{"formula": "monoclinic MnCuTlCl6", "sg": "C2", "xc": "r2SCAN+U+rVV10", "calculated smallest direct gap [eV]": 0.50, "calculated Eg (with SOC) [eV]": 0.35}